- ordered Cs1.5KLi0.5Sb (space group R-3m): r2SCAN reciprocal of the direction-averaged inverse hole effective mass 1.537 mₑ